| Crystal | Space group | Case | Theory | Remark | Result |
|---|---|---|---|---|---|
| GaAs (F-43m) with a substitutional silicon concentration of 1.4×10²¹ cm⁻³ (6.25% of the arsenic sublattice) | - | periodic neutral impurities, r2SCAN lattice of the undoped host, spin-orbit coupling neglected | r2SCAN | not checked against measurements | L-valley energy relative to the conduction band minimum in the undoped host 0.411 eV; L-valley energy shift with respect to the CB edge due to doping -0.076 eV |
| P42/nmc tetragonal Hf$_{0.5}$Zr$_{0.5}$O$_{2}$, Mg on 3.12% of cation sites, compensating O vacancies on 1.56% of O sites | - | lattice-matched to the polar phase's (001) plane under -3% biaxial strain, own minimum-energy orientation, cation disorder from a single Zr$_{16}$Hf$_{15}$MgO$_{63}$ SQS | HSE06 on r2SCAN+rVV10 geometries | the same calculation in r2SCAN+rVV10 missed its lab check | total energy relative to the ferroelectric orthorhombic (Pca2_1) film 1.3 meV per formula unit |
| Al impurity at the fcc-Cu Σ13(320)[001] STGB | - | Cu substitutional site, 2.5 Å off the boundary plane, 1 solute/0.69 nm² | r2SCAN | this method missed its lab check | impurity segregation energy with respect to the substitutional position in bulk Cu (negative = attractive) 0.02 eV |
| ZrO$_{2}$:Sn (Pca2₁, Sn on 6.25% of cation sites) | - | zero stress, one Zr$_{30}$Sn$_{2}$O$_{64}$ SQS supercell, coherent switching, oxygen moving across the cation planes, Pbcm pathway | PBEsol | not checked against measurements | activation barrier for ferroelectric switching 134.8 meV per formula unit; energy of the switched state referenced to the as-built state, dopants staying on the same sites 0.2 meV per formula unit; half the switched polarization along c 68.2 μC/cm² |
| tetragonal ZrO$_{2}$ | - | Nb$_\text{Zr}$ | r2SCAN with HSE06 band edges | this method missed its lab check on levels | ZPL energy for hole capture by the 0 charge state 4.24 eV; reorganisation energy λ for hole capture by a centre of charge 0 0.96 eV; average phonon energy for hole capture in charge state 0 70 meV; lower-bound estimate of the Huang–Rhys parameter S for hole trapping in charge state 0 13.8; classical barrier ΔE$_{b}$ for non-radiative hole capture in the 0 charge state 2.80 eV; free-to-bound emission linewidth at 300 K (hole capture in charge state 0) 0.65 eV |
| gas-phase reaction Hf(OMe)3(OEt) → HfH(OMe)3 + MeCHO | - | - | r2SCAN-D4//ωB97M-V | not checked against measurements; the saddle lies below the separated products | one-step enthalpy of the transition state relative to the reactants at 298 K 193.9 kJ mol⁻¹ |
| amorphous MoO$_{3}$ surface (4.1 OH nm⁻²) representing the native oxide on Mo relative to the amorphous HfO$_{2}$ surface (6.7 OH nm⁻²) | - | initial uptake of MoO2Cl2 after the inhibitor butanethiol (100 Pa; a full layer wherever it stays), under 10 Pa of precursor | transition-state theory on rev-vdW-DF2//r2SCAN+rVV10 (no better than guessing on published processes) | this method missed its lab check on sticking probabilities; first steps on ideal surfaces, not a film's selectivity; one patch of a glass that a learned potential made; the limits are for a further step that takes 1 s or no time; this approach missed its lab check on selectivity | log₁₀ of uptake rate on oxidized Mo over HfO$_{2}$ (lower limit, 250 °C) -6.0; upper limit of log10 of the uptake rate on oxidized Mo over that on HfO$_{2}$ at 250 °C 2.7 |
| RhAl | Pm$\bar{3}$m | freestanding [100]-oriented nanowire, 0.48 nm in diameter,, Al$_{2}$Rh$_{2}$ per period, 4 atoms in total | r2SCAN | magnetic here, unlike the bulk, perhaps spuriously | maximum atomic magnetic moment 0.40 μB; lowest signed atom-resolved magnetic moment (positive along the largest moment) -0.01 μB; net magnetic moment per 4-atom cell (sum of atomic moments) 0.78 μB |
| grain-boundary diffusion of N along the Σ11 (113)[1$\bar{1}$0] symmetric tilt boundary of fcc Rh | - | - | RPBE | the same calculation in r2SCAN missed its lab check | E$_{segr}$ vs the solute in its ground-state site in bulk Rh (<0 = bound) -0.44 eV |
| Si dangling bond (backed by two Ge and one Si) with added H near the interface of HfO2/SiO2 on Si0.75Ge0.25(001) strained to Si | - | d = 0.6 Å from interface 4 into Si$_{0.75}$Ge$_{0.25}$, lower Si$_{0.75}$Ge$_{0.25}$(001)/SiO$_{2}$ interface | HSE06 | one site in one model; shallow levels aren't counted; a lower structure may be missing | charge state stable throughout the band gap of Si$_{0.75}$Ge$_{0.25}$ 0.00 e |
| β-Si3N4(0001) with 6.0 OH and 6.0 NH per nm², carrying the product of Ru(dmbd)(CO)3 → Ru(dmbd)(CO)2* + CO | - | reaction Ru(dmbd)(CO)2* + H2 → Ru(dmbd)(CO)2(H2) (which leaves the surface), 1.50 nm² supercell, gas pressure 10 Pa | transition-state theory on optB88-vdW//r2SCAN+rVV10 | not checked against measurements; the saddle may be that of another motion; the slab has a lower form | log10 of the site-normalized net reaction rate in s⁻¹ at 150 °C, with competing channels neglected -0.6; log10 of the site-normalized net reaction rate in s⁻¹ at 250 °C, with competing channels neglected 0.4; log10 of the site-normalized net reaction rate in s⁻¹ at 350 °C, with competing channels neglected 1.1; log10 of the site-normalized net reaction rate in s⁻¹ at 450 °C, with competing channels neglected 1.6 |
| diamond cubic Si | Fd$\bar{3}$m | V$_\text{Si}$–O$_\text{i}$, charge +1, spin 1/2, about C2v symmetry, nucleus: Si with 4 Si at 2.33 to 2.38 Å, 2.33 Å from the atom with the most spin, mean of 2 alike | HSE06 | the isotropic part lacks core polarization | Si-29 contact hyperfine constant 7.66 MHz; anisotropic ²⁹Si hyperfine constant b (A∥ = a + 2b) 0.84 MHz |
| periodic (001) heterostructure of rutile-structured TiO$_{2}$ and ZrO$_{2}$ | - | 3 and 1 cation planes in turn, stress-free, space group Imma | r2SCAN+rVV10 | not checked against measurements | O contribution to the valence band maximum 0.99; Ti weight at the conduction band minimum (CBM) 0.93 |
| zinc-blende GeSi | F-43m | B on Ge's site, ordered model, charge -1, no free-carrier scattering, 1e20 defects/cm³ | r2SCAN + T-matrix and Boltzmann transport | this method missed its lab check on dopants that give free carriers; the real, disordered material conducts heat much less well | lattice thermal conductivity reduction at 300 K 40 %; additional thermal resistivity at 300 K 5.2 m K/kW |
| non-crystalline InGaZnO$_{4}$ | - | O atom (bonded to 1 In and 2 Zn; 3.48 Å from the defect) at an O vacancy (charge 0; the missing O was bonded to 2 In and 2 Zn; nearest metals In at 1.7 Å, Zn at 1.8 Å, In at 2.4 Å, Ga at 3.0 Å and Zn at 3.5 Å) | r2SCAN | such values missed their lab check; a learned potential made the glass; includes a lasting rearrangement of the glass | ¹⁷O quadrupole coupling C_Q (eQV_zz/h) 4.42 MHz; quadrupolar asymmetry 0.74 |
| prereaction complex for the ligand exchange NbI5(g) + AlCl3(g) → NbClI4(g) + AlCl2I(g) | - | multiplicity: singlet | ωB97M-V//ωB97X-D3(BJ) | not checked against measurements | H$_{rel}$ (298 K, separated reactants as zero) -61.3 kJ mol⁻¹ |